Calculations on a vacuum-separated HfO₂ (001) slab containing 2 cation planes and constructed from the non-centrosymmetric orthorhombic structure (space group Pca2_1) (polar axis [001], adsorbed F⁻ on the + face and O → F on the − face, 1 each per 26 Å², faces named by the polarization before relaxation) with r2SCAN+rVV10 (remark: not checked against measurements; the film left that phase as it relaxed, and what it became depends on the search) yield a mean bond length of F bound to 2 cations (at the polarization's negative face) of 2.12 Å, a mean Bader charge of F bound to 2 cations (at the polarization's negative face) of -0.74 e, a mean bond length of O bound to 2 cations (at the polarization's negative face) of 1.96 Å, a mean Bader charge of O bound to 2 cations (at the polarization's negative face) of -1.20 e, a mean bond length of O bound to 3 cations (at the polarization's negative face) of 2.10 Å and a mean Bader charge of O bound to 3 cations (at the polarization's negative face) of -1.30 e.